First-principles data

Q: What does PBE+D3(BJ) give for LiNbO3-type MgSnO3 (at 5 GPa)?
A: The enthalpy relative to the R32 structure is -15.95 meV/atom.

Task: estimate the r2SCAN result for hexagonal YAlO3 (space group P6_3/mmc, hexagonal) (at 4 GPa).
Answer: enthalpy relative to the R32 structure -147.2 meV/atom

Task: estimate the LAK result for NaZn2BO3F2 (space group C2, monoclinic) (at 5 GPa) (remark: doubtful: it includes the strain energy of another functional's geometry).
Answer: enthalpy relative to the R32 structure -95.24 meV/atom